Computed values

crystal & space group & theory & remark & result \\
\hline
Ti$_{2}$S & P6$_{3}$/mmc & HSE & without LO-TO splitting & highest zone-center phonon 372 cm-1 \\
LiScCu$_{4}$ & F$\bar{4}$3m & r²SCAN & - & density of states within about 0.2 eV of the Fermi level 0.639 states/eV per atom \\